tetragonal TiRh₄ (No. 87) was studied in r²SCAN, where its interband contribution to ε2 at 0.5 eV equals 126, its interband contribution to ε2 at 0.75 eV equals 109, its interband contribution to ε2 at 1 eV equals 95, its interband contribution to ε2 at 1.25 eV equals 75, its interband contribution to ε2 at 1.5 eV equals 72 and its interband contribution to ε2 at 2 eV equals 44.
Within r²SCAN, orthorhombic LaSnGe (No. 63) is found to have an interband contribution to ε2 at 3 eV of 15 and an interband contribution to ε2 at 5 eV of 8.0.
orthorhombic La₂Cu₅Zn (No. 63) was studied in r²SCAN, where its interband contribution to ε2 at 3 eV equals 11 and its interband contribution to ε2 at 5 eV equals 5.3.
tetragonal Co₄AgGa₅ (No. 123) was studied in r²SCAN, where its interband contribution to ε2 at 0.5 eV equals 30, its interband contribution to ε2 at 0.75 eV equals 27, its interband contribution to ε2 at 1 eV equals 25, its interband contribution to ε2 at 1.25 eV equals 25, its interband contribution to ε2 at 1.5 eV equals 20 and its interband contribution to ε2 at 2 eV equals 17.
Within r²SCAN, cubic Ni₄CoFeS₈ (No. 216) is found to have an interband contribution to ε2 at 0.5 eV of 25, an interband contribution to ε2 at 0.75 eV of 16, an interband contribution to ε2 at 1 eV of 24, an interband contribution to ε2 at 1.25 eV of 14, an interband contribution to ε2 at 1.5 eV of 16 and an interband contribution to ε2 at 2 eV of 18.
Within r²SCAN, Sr3Au4Zn2 (C2/m) is found to have an interband contribution to ε2 at 0.5 eV of 68, an interband contribution to ε2 at 0.75 eV of 38, an interband contribution to ε2 at 1 eV of 23, an interband contribution to ε2 at 1.25 eV of 16, an interband contribution to ε2 at 1.5 eV of 14 and an interband contribution to ε2 at 2 eV of 12.
tetragonal La₄YP₅ (No. 87) was studied in r2SCAN+rVV10, where its interband contribution to ε2 at 0.5 eV equals 10, its interband contribution to ε2 at 0.75 eV equals 10, its interband contribution to ε2 at 1 eV equals 9.3, its interband contribution to ε2 at 1.25 eV equals 8.4, its interband contribution to ε2 at 1.5 eV equals 8.1 and its interband contribution to ε2 at 2 eV equals 8.3.
AgAu3Zn (P-1) was studied in r²SCAN, where its interband contribution to ε2 at 3 eV equals 6.1 and its interband contribution to ε2 at 5 eV equals 4.5.
Within r²SCAN, tetragonal ZrFe₄P₂ (No. 136) is found to have an interband contribution to ε2 at 3 eV of 14 and an interband contribution to ε2 at 5 eV of 9.1.
Within r2SCAN+rVV10, cubic Ba₁₂In₃O₄ (No. 204) is found to have an interband contribution to ε2 at 3 eV of 5.2 and an interband contribution to ε2 at 5 eV of 2.9.
Within r²SCAN, Sr2Pd4In3Sb (P-4m2) is found to have an interband contribution to ε2 at 0.5 eV of 83, an interband contribution to ε2 at 0.75 eV of 45, an interband contribution to ε2 at 1 eV of 36, an interband contribution to ε2 at 1.25 eV of 35, an interband contribution to ε2 at 1.5 eV of 25 and an interband contribution to ε2 at 2 eV of 9.3.
orthorhombic La₃YAu₂ (No. 26) was studied in r²SCAN, where its interband contribution to ε2 at 0.5 eV equals 46, its interband contribution to ε2 at 0.75 eV equals 39, its interband contribution to ε2 at 1 eV equals 38, its interband contribution to ε2 at 1.25 eV equals 34, its interband contribution to ε2 at 1.5 eV equals 30 and its interband contribution to ε2 at 2 eV equals 20.
Within r²SCAN, orthorhombic Ni₅GeAs₂ (No. 71) is found to have an interband contribution to ε2 at 0.5 eV of 104, an interband contribution to ε2 at 0.75 eV of 53, an interband contribution to ε2 at 1 eV of 36, an interband contribution to ε2 at 1.25 eV of 31, an interband contribution to ε2 at 1.5 eV of 26 and an interband contribution to ε2 at 2 eV of 17.
Within r²SCAN, Y2NiAg (P21/m) is found to have an interband contribution to ε2 at 3 eV of 9.1 and an interband contribution to ε2 at 5 eV of 4.5.
Within r²SCAN, Sr2Au3GaSn4 (P-4m2) is found to have an interband contribution to ε2 at 3 eV of 15 and an interband contribution to ε2 at 5 eV of 5.2.
rhombohedral Zr₃RuS₆ (No. 148) was studied in r²SCAN, where its interband contribution to ε2 at 0.5 eV equals 33, its interband contribution to ε2 at 0.75 eV equals 22, its interband contribution to ε2 at 1 eV equals 17, its interband contribution to ε2 at 1.25 eV equals 12, its interband contribution to ε2 at 1.5 eV equals 10 and its interband contribution to ε2 at 2 eV equals 7.0.
orthorhombic YGa (No. 63) was studied in r²SCAN, where its interband contribution to ε2 at 3 eV equals 9.8 and its interband contribution to ε2 at 5 eV equals 11.
In5GaSn4 (P4/mmm) was studied in r²SCAN, where its interband contribution to ε2 at 3 eV equals 5.7 and its interband contribution to ε2 at 5 eV equals 1.8.
orthorhombic HfTaGe (No. 62) was studied in r²SCAN, where its interband contribution to ε2 at 0.5 eV equals 51, its interband contribution to ε2 at 0.75 eV equals 44, its interband contribution to ε2 at 1 eV equals 30, its interband contribution to ε2 at 1.25 eV equals 27, its interband contribution to ε2 at 1.5 eV equals 24 and its interband contribution to ε2 at 2 eV equals 20.
Within r²SCAN, RhPt3 (Pm-3m) is found to have an interband contribution to ε2 at 0.5 eV of 91, an interband contribution to ε2 at 0.75 eV of 63, an interband contribution to ε2 at 1 eV of 51, an interband contribution to ε2 at 1.25 eV of 41, an interband contribution to ε2 at 1.5 eV of 34 and an interband contribution to ε2 at 2 eV of 25.
Within r²SCAN, cubic NiHf₂S₄ (No. 227) is found to have an interband contribution to ε2 at 0.5 eV of 17, an interband contribution to ε2 at 0.75 eV of 18, an interband contribution to ε2 at 1 eV of 22, an interband contribution to ε2 at 1.25 eV of 26, an interband contribution to ε2 at 1.5 eV of 20 and an interband contribution to ε2 at 2 eV of 8.0.
Within r²SCAN, tetragonal MgAg₂Al (No. 123) is found to have an interband contribution to ε2 at 0.5 eV of 15, an interband contribution to ε2 at 0.75 eV of 8.9, an interband contribution to ε2 at 1 eV of 11, an interband contribution to ε2 at 1.25 eV of 25, an interband contribution to ε2 at 1.5 eV of 31 and an interband contribution to ε2 at 2 eV of 29.
tetragonal ZrAgAl₂ (No. 123) was studied in r²SCAN, where its interband contribution to ε2 at 0.5 eV equals 25, its interband contribution to ε2 at 0.75 eV equals 22, its interband contribution to ε2 at 1 eV equals 21, its interband contribution to ε2 at 1.25 eV equals 19, its interband contribution to ε2 at 1.5 eV equals 15 and its interband contribution to ε2 at 2 eV equals 13.
Within r²SCAN, tetragonal Ca₂Ag₄ZnGa₃ (No. 115) is found to have an interband contribution to ε2 at 0.5 eV of 73, an interband contribution to ε2 at 0.75 eV of 40, an interband contribution to ε2 at 1 eV of 25, an interband contribution to ε2 at 1.25 eV of 17, an interband contribution to ε2 at 1.5 eV of 19 and an interband contribution to ε2 at 2 eV of 7.6.
Within r²SCAN, orthorhombic WMo₂ (No. 63) is found to have an interband contribution to ε2 at 3 eV of 24 and an interband contribution to ε2 at 5 eV of 27.
tetragonal VCrPd (No. 129) was studied in r²SCAN, where its interband contribution to ε2 at 0.5 eV equals 94, its interband contribution to ε2 at 0.75 eV equals 58, its interband contribution to ε2 at 1 eV equals 45, its interband contribution to ε2 at 1.25 eV equals 41, its interband contribution to ε2 at 1.5 eV equals 39 and its interband contribution to ε2 at 2 eV equals 29.
Within r²SCAN, monoclinic Pd₆AgAu₅ (No. 10) is found to have an interband contribution to ε2 at 0.5 eV of 30, an interband contribution to ε2 at 0.75 eV of 29, an interband contribution to ε2 at 1 eV of 25, an interband contribution to ε2 at 1.25 eV of 22, an interband contribution to ε2 at 1.5 eV of 19 and an interband contribution to ε2 at 2 eV of 15.
hexagonal BaPt₃Au₂ (No. 191) was studied in r²SCAN, where its interband contribution to ε2 at 3 eV equals 11 and its interband contribution to ε2 at 5 eV equals 5.3.
Within r²SCAN, Ta2Ru3In (P4/mmm) is found to have an interband contribution to ε2 at 0.5 eV of 35, an interband contribution to ε2 at 0.75 eV of 21, an interband contribution to ε2 at 1 eV of 15, an interband contribution to ε2 at 1.25 eV of 17, an interband contribution to ε2 at 1.5 eV of 21 and an interband contribution to ε2 at 2 eV of 23.
tetragonal LaYAl (No. 107) was studied in r²SCAN, where its interband contribution to ε2 at 0.5 eV equals 84, its interband contribution to ε2 at 0.75 eV equals 53, its interband contribution to ε2 at 1 eV equals 44, its interband contribution to ε2 at 1.25 eV equals 32, its interband contribution to ε2 at 1.5 eV equals 21 and its interband contribution to ε2 at 2 eV equals 19.
monoclinic MgAg₄In (No. 12) was studied in r²SCAN, where its interband contribution to ε2 at 3 eV equals 7.0 and its interband contribution to ε2 at 5 eV equals 2.9.
Within r²SCAN, hexagonal IrPd₂Zn₃Ga₃ (No. 189) is found to have an interband contribution to ε2 at 0.5 eV of 87, an interband contribution to ε2 at 0.75 eV of 67, an interband contribution to ε2 at 1 eV of 33, an interband contribution to ε2 at 1.25 eV of 32, an interband contribution to ε2 at 1.5 eV of 28 and an interband contribution to ε2 at 2 eV of 19.